Simulation summary

SevenNet-l3i5+D3(BJ) (machine-learned potential) predicts that a sulfur dopant on a nitrogen site (site 3 of 3) in BaSi₆N₈ [Imm2] (site fraction 1/16) has a substitutional energy of 1.32 eV.